DFT results

lautite (CuAsS), Fe dopant on a Cu site (FeCu), sublattice concentration 1/8
functional: WC
density of states within about 0.4 eV of the Fermi level: 0.160 states/eV per atom
spin polarisation near the Fermi level: -43.84 %
net spin moment of the cell: 2.935 μB
largest spin moment on one atom: 2.633 μB

SnRh<sub>2</sub>BaAs [I4mm, tetragonal], Zn dopant on an As site (ZnAs), sublattice concentration 1/5
functional: DFT (PBEsol)
density of states within about 0.4 eV of the Fermi level: 0.439 states/eV per atom

Ga<sub>3</sub>In<sub>4</sub>Te<sub>6</sub>Se [P-1, triclinic], neutral Te-on-Ga antisite defect (TeGa) (site 1 of 2), simulation box of 28 atoms
functional: DFT-LDA
density of states within about 0.4 eV of the Fermi level: 0.437 states/eV per atom

Nb<sub>2</sub>ScSi<sub>2</sub> [P4/mbm, tetragonal], neutral vacancy on the Nb sublattice (VNb), simulation box of 30 atoms
functional: HSE06 hybrid DFT
density of states within about 0.4 eV of the Fermi level: 0.429 states/eV per atom

Cu6ZnGa [P-6m2]
functional: optB86b-vdW
density of states within about 0.4 eV of the Fermi level: 0.290 states/eV per atom

AuPt<sub>3</sub>Sr<sub>2</sub>Ge<sub>4</sub> [P-4m2, tetragonal]
functional: DFT (PBEsol)
density of states within about 0.4 eV of the Fermi level: 0.445 states/eV per atom

In<sub>8</sub>Cu<sub>2</sub>AuAg [I4/mmm, tetragonal]
functional: HSE06 hybrid DFT
density of states within about 0.4 eV of the Fermi level: 0.315 states/eV per atom
highest zone-centre vibration of the computed cell: 164.2 cm⁻¹
energy of mixing from AuCuIn4 and AgCuIn4 in the P4/mmm structure: 1.327 meV/atom

Al<sub>3</sub>Zn<sub>4</sub> [P6<sub>3</sub>/m, hexagonal], neutral vacancy on the Zn sublattice (VZn) (next to 3 Al and 9 Zn), simulation box of 28 atoms
functional: optB86b-vdW
density of states within about 0.4 eV of the Fermi level: 0.351 states/eV per atom

SnNbVS6 [P3m1]
functional: DFT-LDA
density of states within about 0.4 eV of the Fermi level: 0.489 states/eV per atom
spin polarisation near the Fermi level: 32.72 %
largest spin moment on one atom: 0.995 μB

CaMo2Ge2C [P4/mmm], neutral Mo vacancy, 24-atom cell
functional: r2SCAN meta-GGA
density of states within about 0.4 eV of the Fermi level: 0.509 states/eV per atom

Y5RhAu4 [P4/mmm]
functional: r2SCAN meta-GGA
density of states within about 0.4 eV of the Fermi level: 0.592 states/eV per atom

β-YbLaS<sub>3</sub>, Ba dopant on a La site (BaLa), sublattice concentration 1/6
functional: HSE06 hybrid DFT
density of states within about 0.4 eV of the Fermi level: 0.552 states/eV per atom

Ca3LaPd4 [P4/mmm], Mg substituting for Ca (next to 6 Ca and 8 Pd), 1 in 12
functional: rev-vdW-DF2
remark: doubtful
density of states within about 0.4 eV of the Fermi level: 0.405 states/eV per atom

SnNiZr<sub>4</sub> [P4/mcc, tetragonal], Pb dopant on a Sn site (PbSn), sublattice concentration 1/4
functional: r2SCAN+SOC
density of states within about 0.4 eV of the Fermi level: 1.101 states/eV per atom

Pb<sub>3</sub>La<sub>5</sub>S [P6<sub>3</sub>/mcm, hexagonal], Bi dopant on a Pb site (BiPb), sublattice concentration 1/12
functional: HSEsol
density of states within about 0.4 eV of the Fermi level: 0.533 states/eV per atom

ReHf<sub>14</sub>Te<sub>10</sub> [I4/m, tetragonal]
functional: HSE06 hybrid DFT
density of states within about 0.4 eV of the Fermi level: 0.315 states/eV per atom

Mg2La3Cd [Amm2]
functional: BLYP
density of states within about 0.4 eV of the Fermi level: 1.041 states/eV per atom

Rh<sub>5</sub>MnSe<sub>8</sub> [I-4m2, tetragonal]
functional: DFT (PBEsol)
density of states within about 0.4 eV of the Fermi level: 0.516 states/eV per atom
spin polarisation near the Fermi level: 5.76 %
largest spin moment on one atom: 3.225 μB

Nb<sub>2</sub>Hf<sub>2</sub>CN<sub>3</sub> [P4/mmm, tetragonal], Ti dopant on a Hf site (TiHf) (next to 6 N), sublattice concentration 1/8
functional: r2SCAN meta-GGA
density of states within about 0.4 eV of the Fermi level: 0.401 states/eV per atom

Zr<sub>5</sub>Te<sub>6</sub> [P-3m1, trigonal], Bi dopant on a Zr site (BiZr) (site 2 of 4), sublattice concentration 1/15
functional: r2SCAN+SOC
density of states within about 0.4 eV of the Fermi level: 0.559 states/eV per atom

GaAl<sub>23</sub>Cu<sub>4</sub>Ti<sub>4</sub> [Fmmm, orthorhombic]
functional: r2SCAN meta-GGA
density of states within about 0.4 eV of the Fermi level: 0.328 states/eV per atom

Sn<sub>3</sub>WS<sub>4</sub>Se<sub>4</sub> [R3m, rhombohedral]
functional: TM
density of states within about 0.4 eV of the Fermi level: 0.425 states/eV per atom

Bi<sub>2</sub>SnCe [C2/m, monoclinic]
functional: r2SCAN meta-GGA
density of states within about 0.4 eV of the Fermi level: 1.799 states/eV per atom

Cu<sub>4</sub>Hf<sub>3</sub>Si<sub>2</sub> [P-62m, hexagonal], neutral vacancy on the Si sublattice (VSi), simulation box of 27 atoms
functional: DFT (PBEsol)
density of states within about 0.4 eV of the Fermi level: 0.475 states/eV per atom